- L12 NbRu3 [Pm-3m]: r2SCAN+D3(BJ) average volume per atom 14.3 A^3/atom
- La4Fe4Si5Ge3 [Cm]: DFT (r2SCAN) average volume per atom 18.3 A^3/atom